Simulation summary

- (100)-oriented Si0.5Ge0.5 with a 2×1 surface whose dimer atoms each carry one H, etch step (*Ge)2(*GeH)Si(OH) + H2O(g) → (*Ge)2Si(OH)2 + *GeH2 (H2O breaking the Si-Ge dimer bond), Si center, neighbors before reaction O (1.66 Å), Ge (2.39 Å), Ge (2.39 Å) and Ge (2.46 Å), scission of the 2.46 Å bond, 1.22 nm² cell: HSE06-D3(BJ)//r2SCAN+rVV10 (remark: not checked against measurements; one random arrangement of the alloy) E_ads = E(surface + reactant) − E(surface) − E(reactant) -0.50 eV
- clean AlN(000-1)-2×2 with Al adatoms, reaction Zn(C2H5)2(g) → ZnC2H5* + C2H5* (dissociative adsorption; ZnC2H5 goes to the N rest atom and C2H5 to the Al adatom) at an adatom and the nearest rest atom (bare Al and bare N), 1.00 nm² cell: rev-vdW-DF2//r2SCAN+rVV10 (remark: not checked against measurements) adsorption energy before reaction, E(adsorbed) − E(separated) -1.96 eV, product energy referenced to the separated reactants -3.18 eV
- clean GaAs(110), reaction Mg(C5H5)2(g) → MgC5H5* + C5H5* (dissociative adsorption; MgC5H5 goes to the Ga atom and C5H5 to the As atom) at two top atoms that face each other across a trough (bare Ga and bare As), 1.35 nm² cell: rev-vdW-DF2//r2SCAN+rVV10 (remark: not checked against measurements) adsorption energy before reaction, E(adsorbed) − E(separated) -0.75 eV, product energy referenced to the separated reactants 0.81 eV
- hydroxylated TiO2 (anatase) (001), 4.7 terminal OH/nm^2, reaction O-H* + Ti(C5Me5)(OMe)3 → O-Ti(C5Me5)(OMe)2* + MeOH (first ligand exchange), 1.28 nm² simulation cell: rev-vdW-DF2//r2SCAN+rVV10 (remark: not checked against measurements) adsorption energy before reaction, E(adsorbed) − E(separated) -1.22 eV, ΔE_rxn from the separated reactants to the separated products -0.37 eV, reaction energy from separated reactants to separated products, best site found -0.80 eV, ΔE_rxn from the separated reactants to the adsorbed products, prior to desorption -0.84 eV, desorption energy E_des (gaseous product) 0.47 eV
- amorphous AlOF, ligand transfer F* + SOCl2 → Cl* + SOFCl, which hands Cl to a top Al atom (originally bonded to 4 F and 2 O), 1.39 nm² cell: RPBE//r2SCAN+rVV10 (remark: not checked against measurements; one site of one small amorphous model; the starting site has a lower form) E_ads of the reactant prior to reaction (more negative = stronger binding) 0.26 eV, ΔE_rxn (separated reactants → separated products) 0.45 eV, ΔE_rxn (separated reactants → adsorbed products, before desorption) 1.53 eV
- bare, siloxane-bridged (0001) surface of α-quartz SiO2, reaction ZrCl4 → ZrCl3* + Cl* (dissociative adsorption), computational cell spanning 1.44 nm^2: RPBE//r2SCAN+rVV10 (remark: not checked against measurements) E(pre-reaction complex) − E(surface) − E(gas-phase reactant) 0.25 eV, reaction energy referenced to the separated reactants, for the most favorable site found 4.76 eV
- H-covered (0001) surface of GaN, reaction N2H4(g) + H* → N2H3* + H2(g) (exchange with a surface group; the molecule's H atom bonds to the surface group's H atom, and the rest of the molecule stays on the surface) at a surface Ga atom, H on 3 of every 4 surface atoms, 1.05 nm² slab cell: r2SCAN+rVV10 (remark: not checked against measurements) adsorption energy before reaction, E(adsorbed) − E(separated) -1.92 eV, ΔE_rxn from the separated reactants to the separated products -1.34 eV, ΔE_rxn from the separated reactants to the adsorbed products, prior to desorption -1.55 eV, desorption energy E_des (gaseous product) 0.22 eV
- amorphous InGaZnO4 with 6.9 OH/nm², reaction O-H* + Ta(NMe2)5 → O-Ta(NMe2)4* + HNMe2 (first ligand exchange), 1.16 nm² simulation cell: r2SCAN+rVV10 (remark: not checked against measurements; one patch of a glass that a learned potential made) adsorption energy before reaction, E(adsorbed) − E(separated) -1.90 eV
- hydroxylated h-La2O3(0001) with 10.0 OH/nm², reaction O-H* + AlMe3 → O-AlMe2* + CH4 (first ligand exchange), 1.20 nm² simulation cell: HSE06-D3(BJ)//r2SCAN+rVV10 (remark: not checked against measurements) adsorption energy before reaction, E(adsorbed) − E(separated) -2.47 eV
- otherwise H-passivated C(111) diamond surface, reaction NH3(g) → NH2* + H* (dissociative adsorption) at two neighbouring top atoms (bare C and bare C), 0.88 nm² simulation cell: rev-vdW-DF2//r2SCAN+rVV10 (remark: not checked against measurements; a structure isn't fully relaxed; its electronic state is in doubt) adsorption energy before reaction, E(adsorbed) − E(separated) -0.24 eV, product energy referenced to the separated reactants -3.35 eV
- (111)-oriented germanium in which every top surface atom carries one H atom, etch step (*Ge)3GeH + I(g) → (*Ge)3Ge• + HI(g) (I• taking H), lateral cell size: 1.25 nm²: HSE06-D3(BJ)//r2SCAN+rVV10 with a CCSD(T) cluster correction (remark: not checked against measurements; its electronic state is in doubt; without the halogen atom's spin-orbit coupling) E_ads = E(surface + reactant) − E(surface) − E(reactant) -0.42 eV
- five-coordinate site of GaF3(01-12), ligand transfer F* + HI → I* + HF, which hands I to a top Ga atom (originally bonded to 5 F), in-plane supercell area: 2.01 nm2: RPBE//r2SCAN+rVV10 (remark: not checked against measurements) E_ads of the reactant prior to reaction (more negative = stronger binding) -0.17 eV, ΔE_rxn (separated reactants → adsorbed products, before desorption) 0.52 eV, ΔE (separated reactants → separated products, most stable surface structure found) -0.06 eV
- hydroxylated monoclinic HfO2(-111), with 2.3 terminal OH and 2.3 bridging OH per nm², reaction O-H* + InMe3 → O-InMe2* + CH4 (first ligand exchange), 1.31 nm² cell: rev-vdW-DF2//r2SCAN+rVV10 (remark: not checked against measurements) adsorption energy before reaction, E(adsorbed) − E(separated) -0.98 eV, ΔE_rxn from the separated reactants to the separated products -1.57 eV, reaction energy from separated reactants to separated products, best site found -1.98 eV, ΔE_rxn from the separated reactants to the adsorbed products, prior to desorption -1.76 eV, desorption energy E_des (gaseous product) 0.20 eV
- (2×1)-reconstructed Si(100) surface with each dimer atom capped by a single H, etch step (*Si)2(*SiH)Si• + CH3F(g) → (*Si)2(*SiH)SiF + CH3(g) (the dangling bond taking F from CH3F), lateral cell size: 1.18 nm²: HSE06-D3(BJ)//r2SCAN+rVV10 (remark: not checked against measurements) E_ads = E(surface + reactant) − E(surface) − E(reactant) -0.20 eV, ΔE (separated reactants → separated products) -0.80 eV, ΔE (separated reactants → adsorbed products) -0.95 eV, desorption energy E_des of the volatile product 0.15 eV
- β-Si3N4(0001) with 6.0 OH and 6.0 NH per nm², etch step (*N)2(*NH)Si(OH) + HF(g) → (*N)2(*NH)SiF + H2O(g) (HF replacing OH), 1.50 nm² cell: r2SCAN+rVV10 (remark: not checked against measurements; the surface is metastable, as it has a lower form) E_ads = E(surface + reactant) − E(surface) − E(reactant) -0.59 eV, ΔE (separated reactants → separated products) -0.32 eV
- (0001) surface of α-Al2O3, hydroxylated with 15.3 bridging OH per nm², reaction O-ZnEt* + H2O → O-Zn(OH)* + C2H6 (co-reactant's ligand exchange; following O-H* + ZnEt2 → O-ZnEt* + C2H6; the grafted Zn is bonded to one O and two OH of the surface), computational cell spanning 1.37 nm^2: r2SCAN+rVV10 (remark: not checked against measurements; the reference surface relaxed to a lower form) E(pre-reaction complex) − E(surface) − E(gas-phase reactant) -0.67 eV, ΔE_rxn (separated reactants → separated products) -0.57 eV, energy of the adsorbed products relative to the separated reactants, prior to desorption -0.86 eV, desorption energy of the gaseous byproduct 0.29 eV